DFT results

Within HSE06, Li2SrGeO4 in No. 121 is found to have a calculated band gap of 6.04 eV.

NaSc8(NH)(NH2)3F20 in No. 6 was studied in r2SCAN, where its shear modulus equals 31 GPa and its Young's modulus equals 71 GPa.

Within r2SCAN, Sc4NiAu3Pb4 in No. 186 is found to have a volume of 21.9 Å³/atom.

InGaAl2O6 in No. 15 was studied in DD-r2SCANH with spin-orbit coupling, where its excess of the least direct gap over the band gap by DD-r2SCANH equals 0.00 eV.

α-MnMoO4 was studied in r2SCAN+U, where its largest atomic moment equals 4.16 μB, its magnetisation equals 0.00 T and its lead of parallel spins over the best other order equals -4 meV per magnetic atom.

Within r2SCAN+rVV10, the (102) face of Sb2TeSe3 in No. 1 is found to have a surface energy of 0.19 J/m2.

CsPr2Te2I3 in No. 63 was studied in r2SCAN, where its volume equals 45.6 Å³/atom.

Ba7Zn2In4Sn6Br2 in No. 166 was studied in r2SCAN+rVV10, where its density equals 5.67 g/cm³, its energy above competing phases equals 28 meV/atom, its cohesive energy equals 3.47 eV/atom and its states at Fermi level equals 0.16 per eV per atom.

InAlN2 in No. 33 was studied in r2SCAN+rVV10, where its formation energy equals -0.91 eV/atom.

Within r2SCAN, Sc4N3Br in R-3m is found to have a formation energy of -1.86 eV/atom.

The (100) face of ZrSb2O7 in No. 15 was studied in r2SCAN, where its surface energy equals 1.04 J/m2.

Within r2SCAN+rVV10, As2Se3 in No. 146 is found to have a bulk modulus of 16 GPa. As measured, As2Se3 (amorphous) has a bulk modulus of 14.038 GPa (298 K, isothermal, ultrasonic interferometry).

Within r2SCAN, Pd3Al4 in No. 65 is found to have a net magnetic moment of 0.00 μB/atom.

Within optB86b-vdW, BiO(NO3) in No. 73 is found to have a volume of 12.6 Å³/atom.

Within HSE06, Sr2Y2O5 in No. 63 is found to have a calculated least direct gap of 4.84 eV.

Mg2MnN2 in No. 139 was studied in r2SCAN+rVV10, where its formation energy equals -0.71 eV/atom.